amorphous In-Ga oxide (In:Ga = 2:1), O atom (neighbours Ga at 1.89 Å (which has 5 O), Ga at 1.90 Å (4 O), In at 2.18 Å (5 O)), defect-free, quenched sample 1, 1 eV broadening, energy scale calibrated to ZnO's measured peak; r2SCAN with half a core hole (remark: not checked against measurements; a learned potential made the glass); absolute height of the 1st of 3 peaks in the oxygen K-edge absorption spectrum 1.07 Mb; cross section at the 2nd of 3 maxima in the O K-edge NEXAFS 1.34 Mb; O K-edge XAS peak height (absolute cross section, 3rd of 3 peaks) 0.45 Mb
amorphous In-Zn oxide (In:Zn = 1:5), O atom (neighbours Zn at 1.96 Å (which has 4 O), Zn at 2.08 Å (4 O), Zn at 2.08 Å (4 O), In at 2.09 Å (5 O)), defect-free, quenched sample 6, rearranged to a lower form, 1 eV broadening, energy scale calibrated to ZnO's measured peak; LAK with a full core hole on r2SCAN geometries (remark: not checked against measurements; a learned potential made the glass); absolute height of the 1st of 3 peaks in the oxygen K-edge absorption spectrum 0.76 Mb; cross section at the 2nd of 3 maxima in the O K-edge NEXAFS 0.66 Mb; O K-edge XAS peak height (absolute cross section, 3rd of 3 peaks) 0.96 Mb
non-crystalline In–Ga–Zn oxide with [In]:[Ga]:[Zn] = 3:1:2, O atom (neighbours Ga at 1.81 Å (which has 4 O), Zn at 2.00 Å (4 O), In at 2.22 Å (6 O)), no defects, quench #5, broadening = 1 eV, energy calibrated to expt. ZnO peak; LAK with a full core hole on r2SCAN geometries (remark: not checked against measurements; a learned potential made the glass); absolute height of the 1st of 4 peaks in the oxygen K-edge absorption spectrum 0.86 Mb; cross section at the 2nd of 4 maxima in the O K-edge NEXAFS 0.87 Mb; O K-edge XAS peak height (absolute cross section, 3rd of 4 peaks) 0.73 Mb; oxygen K-edge X-ray absorption cross section at peak 4 of 4 0.53 Mb
a-In-Zn-O (cation ratio In:Zn = 2:1), O atom (neighbours Zn at 1.97 Å (which has 4 O), In at 2.05 Å (6 O), In at 2.15 Å (5 O), Zn at 2.30 Å (5 O)), no defects, quench #1, broadening = 1 eV, energy calibrated to expt. ZnO peak; LAK with a full core hole on r2SCAN geometries (remark: not checked against measurements; a learned potential made the glass); absolute height of the 1st of 3 peaks in the oxygen K-edge absorption spectrum 0.89 Mb; cross section at the 2nd of 3 maxima in the O K-edge NEXAFS 0.74 Mb; O K-edge XAS peak height (absolute cross section, 3rd of 3 peaks) 0.79 Mb